First-principles data

r2SCAN+rVV10 predicts that a disordered solid solution of V₀.₁₅W₀.₈₅S₂ [R3m] has a formation enthalpy of -0.93 eV/atom. r2SCAN gives a random alloy of Ba0.1Ca0.9MoO4 [I41/a] a formation enthalpy of -2.75 eV/atom. r2SCAN predicts that Cu₂GeSeS₂ [Imm2] has a formation enthalpy of -0.38 eV/atom. r2SCAN predicts that a disordered solid solution of Y₁.₅Gd₀.₅WO₆ [P2₁2₁2₁] has a formation enthalpy of -3.29 eV/atom. r2SCAN+rVV10 predicts that NiVTe₄ [P2/m] has a formation enthalpy of -0.31 eV/atom. r2SCAN predicts that Au₂(Se₂O₅)(SeO₃)₂ [C2/c] has a formation enthalpy of -0.57 eV/atom. Experiment gives YB4 (P4/mbm) a formation enthalpy of -261.7 kJ/mol (UB4 type, 298 K, reaction calorimetry with Pt). r2SCAN predicts that YB₄ [P4/mbm] has a formation enthalpy of -0.66 eV/atom. r2SCAN gives Sr₂Ir₂GaGe [P4mm] a formation enthalpy of -0.63 eV/atom. r2SCAN+rVV10 gives a random alloy of Ti0.256Zr0.744S2 [P-3m1] a formation enthalpy of -1.71 eV/atom. r2SCAN+U predicts that a disordered solid solution of In₀.₇₅Fe₀.₂₅PO₄ [Cmcm] has a formation enthalpy of -2.31 eV/atom. r2SCAN+rVV10 gives C₁₆H₁₆Ag₂F₆N₂O₆S₄ [P-1] a formation enthalpy of -0.51 eV/atom. r2SCAN predicts that a disordered solid solution of Sc₀.₂₅Y₀.₇₅B₂ [P6/mmm] has a formation enthalpy of -0.67 eV/atom. r2SCAN+rVV10 predicts that a disordered solid solution of Mn₀.₂₅Sn₀.₇₅S [Pnma] (remark: The cell didn't keep the structure that is given, since its atoms moved up to 1.4 Å from their sites, so its values are those of a distorted form) has a formation enthalpy of -0.58 eV/atom. r2SCAN predicts that Ba₂₀Ga₅Ir₇O₄₄ [Pm] has a formation enthalpy of -2.28 eV/atom. r2SCAN predicts that a disordered solid solution of Sc₀.₇₅Hf₀.₂₅Ge₂ [Cmcm] has a formation enthalpy of -0.56 eV/atom. r2SCAN predicts that a disordered solid solution of Mo₀.₂₅Ta₀.₇₅ [Im-3m] has a formation enthalpy of -0.08 eV/atom. r2SCAN predicts that a disordered solid solution of Bi₀.₆₂₅Gd₀.₃₇₅VO₄ [I4₁/amd] has a formation enthalpy of -2.54 eV/atom. r2SCAN gives a disordered solid solution of Rh₀.₅Co₁.₅MnSn [Fm-3m] a formation enthalpy of -0.25 eV/atom. In the lab, Ca3Ti2O7 (Cmc21) shows a formation enthalpy of -3950.5 kJ/mol (298 K). r2SCAN gives Ruddlesden-Popper Ca₃Ti₂O₇ a formation enthalpy of -3.40 eV/atom. r2SCAN+U predicts that Sr₃InCrO₆ [R-3c] has a formation enthalpy of -2.73 eV/atom. r2SCAN gives a random alloy of La2Cu0.5Pd0.5O4 [I4/mmm] a formation enthalpy of -2.85 eV/atom. r2SCAN predicts that orthorhombic CdP₂ has a formation enthalpy of -0.20 eV/atom. r2SCAN gives a disordered solid solution of Ti₂InN₀.₅C₀.₅ [P6₃/mmc] a formation enthalpy of -1.02 eV/atom. r2SCAN+rVV10 predicts that TlHgICl2 [P21/m] has a formation enthalpy of -0.81 eV/atom. r2SCAN+rVV10 predicts that a disordered solid solution of Cr₀.₃₈₁Sn₀.₆₁₉Se₂ [P-3m1] has a formation enthalpy of -0.49 eV/atom. r2SCAN+rVV10 predicts that a random alloy of Sb0.25Bi0.75Te [P-3m1] has a formation enthalpy of -0.20 eV/atom. r2SCAN gives ZnPtF₆ [R-3] a formation enthalpy of -1.96 eV/atom. r2SCAN+rVV10 predicts that MnVS₄ [C2/m] has a formation enthalpy of -0.90 eV/atom. r2SCAN+rVV10 gives a disordered solid solution of Bi₈Te₄.₅Se₄.₅ [R-3m] a formation enthalpy of -0.30 eV/atom. r2SCAN+rVV10 predicts that SrIrGe [P4/nmm] has a formation enthalpy of -0.65 eV/atom. r2SCAN+rVV10 gives a disordered solid solution of CdTe₀.₃₇₅Se₀.₆₂₅ [P6₃mc] a formation enthalpy of -0.64 eV/atom. r2SCAN predicts that YAl₃C₃ [P6₃/mmc] has a formation enthalpy of -0.43 eV/atom.